{"formula": "gadolinium copper oxide", "sg": "I4/mmm", "xc": "r²SCAN", "modulus of rigidity [GPa]": 69, "Young's modulus of elasticity [GPa]": 181}
{"formula": "dilithium chromate", "sg": "R3̄", "xc": "r2SCAN+U", "modulus of rigidity [GPa]": 18, "Young's modulus of elasticity [GPa]": 47}
{"formula": "vanadium(II) oxide", "sg": "Pmmn", "xc": "r2SCAN+U", "modulus of rigidity [GPa]": 105, "Young's modulus of elasticity [GPa]": 264}
{"formula": "Zr₈N₅", "sg": "R3̄m", "xc": "r²SCAN", "modulus of rigidity [GPa]": 85, "Young's modulus of elasticity [GPa]": 221}
{"formula": "iron monoaluminide", "sg": "P4/mmm", "xc": "r²SCAN", "modulus of rigidity [GPa]": 82.2, "Young's modulus of elasticity [GPa]": 206, "lab value": "FeAl (B2, Pm-3m): Young's modulus 261 GPa"}
{"formula": "Sm₂Ru₅Ga₉", "sg": "I4/mmm", "xc": "r²SCAN", "modulus of rigidity [GPa]": 85, "Young's modulus of elasticity [GPa]": 215}
{"formula": "LiBaInBi₂", "sg": "I4̄m2", "xc": "r2SCAN+rVV10", "modulus of rigidity [GPa]": 15, "Young's modulus of elasticity [GPa]": 40}
{"formula": "NaMo₂(P₂O₇)₂", "sg": "P1", "xc": "r2SCAN+U", "modulus of rigidity [GPa]": 32, "Young's modulus of elasticity [GPa]": 82}
{"formula": "Cr₃Mn₃Ni₁₆Si₇", "sg": "R3m", "xc": "r²SCAN", "modulus of rigidity [GPa]": 94, "Young's modulus of elasticity [GPa]": 242}
{"formula": "BaSrY₄O₈", "sg": "Pmc2₁", "xc": "r²SCAN", "modulus of rigidity [GPa]": 66, "Young's modulus of elasticity [GPa]": 167}
{"formula": "Fe₅Al₃B₂", "sg": "P4/mbm", "xc": "r²SCAN", "modulus of rigidity [GPa]": 56, "Young's modulus of elasticity [GPa]": 150}
{"formula": "BaSrNBr", "sg": "R3̄m", "xc": "r2SCAN+rVV10", "modulus of rigidity [GPa]": 26, "Young's modulus of elasticity [GPa]": 65}